Calculated properties

- interstitial H near the interface of orthorhombic Hf0.5Zr0.5O2(100) on amorphous Al2O3, 6.5 Å into the orthorhombic Hf0.5Zr0.5O2 from interface 1, bonded to 1 O at charge +1, bonded to 1 Hf + 1 Zr at charge -1: TASK (remark: one site in one model; its depth differs with its charge; the same calculation in HSE06 missed its lab check) (+1/-1) charge transition level above the VBM of orthorhombic Hf₀.₅Zr₀.₅O₂ 3.53 eV
- single Co adatom on the Al(111) surface whose outermost layer is one-quarter Mo: RPBE (remark: not checked against measurements; the adatom is metastable, as it's lower once it enters or rearranges the surface; the adatom is partly embedded, or the surface buckles under it; functionals disagree on its spin; the added element's arrangement is assumed) lowest hopping diffusion barrier 0.962 eV, exchange diffusion barrier with a surface atom 0.263 eV
- cubic Y2O3 [Ia-3], Sb on Y's site, charge -3, spin 1/2, on the Y site with 6 O at a mean 2.28 Å, about C2 symmetry: PBEsol on HSE06 geometries (remark: this charge is never the stable one) total spin-up minus spin-down population of the O atoms 0.40 electrons, total spin-up minus spin-down population of the Sb atoms 0.47 electrons, total spin-up minus spin-down population of the Y atoms 0.13 electrons
- a single Hf adatom at a close-packed step of Rh(100): transition-state theory on RPBE with PBEsol's prefactor (remark: the same calculation in r2SCAN+rVV10 missed its lab check on barriers) rate constant k(25 °C) per path for hops along the step's lower edge 200 s⁻¹, rate constant k(100 °C) per path for hops along the step's lower edge 22000 s⁻¹, rate constant k(250 °C) per path for hops along the step's lower edge 4.5e+06 s⁻¹, rate constant k(400 °C) per path for hops along the step's lower edge 8.7e+07 s⁻¹
- hydroxylated bixbyite In₂O₃(111) with 3.4 bridging OH nm⁻², reaction O-InMe2* + N2O → O-InMe(OMe)* + N2 (oxidant's insertion; following O-H* + InMe3 → O-InMe2* + CH4; the grafted In is bonded to one O and one OH of the surface), 1.78 nm² cell: HSE06-D3(BJ)//r2SCAN+rVV10 (remark: not checked against measurements) reactant adsorption energy (negative if bound) -0.36 eV, ΔE_rxn (separated reactants → separated products) -2.65 eV, ΔE (separated reactants → adsorbed products, before desorption) -2.81 eV, energy required to desorb the gaseous product 0.16 eV
- alpha-aluminum(III) oxide, Ga–O complex (Ga_Al–Oᵢ), charge -1, spin 1/2, about C1 symmetry, nucleus: Ga with 6 O at 1.90 to 2.15 Å, part of the defect, 4.08 Å from the atom with the most spin: r2SCAN on HSE06 geometries (remark: this charge is never the stable one) ⁶⁹Ga quadrupole coupling constant 23.8 MHz, spin density integrated over the atom's Voronoi cell 0.004 electrons
- TiN(001)/a-SiO₂/TiN(001) (+1.7 O/nm²), O vacancy (2.0 Å into the amorphous SiO2 from the electrode's outer plane; nearest its centre are Si at 1.3 Å, Si at 1.4 Å and Ti at 2.2 Å) in a stack: PBEsol on r2SCAN geometries (remark: atoms' shifts narrowly missed their lab check; one small model of the interface) initial-state N 1s XPS shift produced by the defect at a single atomic site 2.5 Å from its center 0.11 eV, defect-induced O 1s XPS binding energy shift in the initial-state approximation, averaged over 2 atoms located 2.6 Å from the center of the defect -0.10 eV, initial-state N 1s XPS shift produced by the defect at a single atomic site 2.8 Å from its center 0.04 eV, initial-state O 1s XPS shift produced by the defect at a single atomic site 3.0 Å from its center -0.10 eV, defect-induced N 1s XPS binding energy shift in the initial-state approximation, averaged over 2 atoms located 3.1 Å from the center of the defect -0.01 eV, initial-state Si 2p XPS shift produced by the defect at a single atomic site 3.1 Å from its center -0.07 eV
- monoclinic hafnium(IV) oxide [P2₁/c, no. 14], vacancy–H complex (V_Hf–Hᵢ), net spin 0 μB at charge +1 and 1 μB at charge 0, in a metastable form at charge 0: r²SCAN (remark: such values missed their lab check) energy released on relaxing charge state 0 from the equilibrium geometry of charge state +1 to its own 3.58 eV
- α-cristobalite SiO₂(101) surface with 2.4 OSi(CH3)3 and 2.4 OH groups per nm², N atom (in a molecule with no bond to the surface; bonded to C and Mo; one of 2 alike) of intact adsorbed Mo(NtBu)2(NMe2)2, coverage 0.61 per nm²: r2SCAN on r2SCAN+rVV10 geometries (remark: one of several forms of this termination) N Bader charge (ground state) -1.19 e, final-state Bader charge of N, including the core-hole charge -1.11 e, Bader electrons gained by the adsorbate upon core-hole creation (overestimates the charge transfer) 0.06, range of initial-state N 1s core-level shifts among like atoms (max − min) 0.20 eV
- pristine Pd(111), Cl atom (in Cl3Si; bonded to Si; one of 2 alike) of reacted SiHCl3 (split into Cl3Si (on Pd) and H (on Pd)), coverage 0.95 per nm²: r2SCAN ΔSCF on r2SCAN+rVV10 geometries (remark: its lab check passed, but had no case like this; other products may be lower) BE(Cl 2p3/2) relative to the Fermi edge with single-line experimental calibration 198.26 eV
- amorphous Ga-Zn oxide (Ga:Zn = 2:1), O atom (bonded to 3 Ga; 2.37 Å from the defect) at interstitial H (charge -1; as H on metal; nearest metals Ga at 1.5 Å, Ga at 2.5 Å, Ga at 2.8 Å, Ga at 3.0 Å and Ga at 3.1 Å): HSE06 on r2SCAN geometries (remark: such values missed their lab check; a learned potential made the glass; usually not the lowest form at this charge) ¹⁷O quadrupolar coupling constant C_Q 5.64 MHz
- N vacancy near the interface of pseudomorphic Al₀.₅Ga₀.₅N on GaN(0001), 3.5 Å into the Al0.5Ga0.5N from interface 1, the Ga face, (0001), of GaN against Al0.5Ga0.5N, at a site bonded to 2 Al + 2 Ga: HSE (remark: one site in one model; one charge is only metastable; this method missed its lab check) vertical transition level relative to the valence band maximum of GaN, q = +1 → 0 3.94 eV, relaxation energy after the vertical transition from charge +1 to 0 0.62 eV, vertical transition level relative to the valence band maximum of GaN, q = 0 → +1 2.57 eV, relaxation energy after the vertical transition from charge 0 to +1 0.75 eV, offset ΔQ of the potential energy minima in the configuration coordinate diagram, +1/0 2.4 amu^½ Å
- a CuInP2S6-type monolayer of CuInP2Se6, at +2% biaxial strain, uniform polarization reversal at fixed lattice, starting with the dipole pointing up, s is the path length over all atoms: r2SCAN+rVV10 (remark: not checked against measurements) electrostatic potential difference Δφ at reaction coordinate s = 0.24 Å, vacuum above minus below 0.35 V, electrostatic potential difference Δφ at reaction coordinate s = 0.49 Å, vacuum above minus below 0.32 V, electrostatic potential difference Δφ at reaction coordinate s = 0.75 Å, vacuum above minus below 0.25 V, electrostatic potential difference Δφ at reaction coordinate s = 1.07 Å, vacuum above minus below 0.15 V, electrostatic potential difference Δφ at reaction coordinate s = 1.34 Å, vacuum above minus below 0.07 V, electrostatic potential difference Δφ at reaction coordinate s = 1.59 Å, vacuum above minus below 0.00 V
- clean Si(100)-p(2×2) with buckled dimers, band of the Hf-N stretch of N bonded to two C and Hf (mixed with the rock of CH3 bonded to N; symmetric N-C stretch of CH3 bonded to N; the higher in wavenumber of 2 such; one mode per cell) at the reacting site after the step HfCp(NMe2)3 → Hf(C5H5)(NMe2)2* + NMe2*, 1.2 nm² cell: GGA-PBEsol (remark: the product may have lower forms) mean bond distance of the stretching bonds 2.024 Å
- zinc-blende ZnS, vacancy on the S sublattice (V_S), charge -2, atom: S with 4 Zn at 2.32 to 2.73 Å, 3.6 Å from the defect: PBEsol ΔSCF on r2SCAN geometries (remark: such values missed their lab check, which had only other elements) S 2p core-electron binding energy shift (ΔCEBE) relative to the pristine lattice -0.91 eV
- AB-type Co-on-Co(0001) thermal ALD (A = Co(acac)2, B = N₂O), doses: 10 Pa for 2 s then 100 Pa for 10 s, with 5 s purges, acac: acetylacetonate: a mean-field microkinetic model on r2SCAN+rVV10//rev-vdW-DF2 (worse than guessing on published processes) (remark: this model missed its lab check; the model has no sink for the precursor's carbon, so any that stays limits growth; the precursor may be bound too weakly, as this method favours another spin; saturation is unsure, as dense layers rebuild the surface; no growth of Co, with solid C favoured; that may be false, as this functional puts deposition too far uphill) net GPC (Co, 100 °C) 0.00 atoms/nm²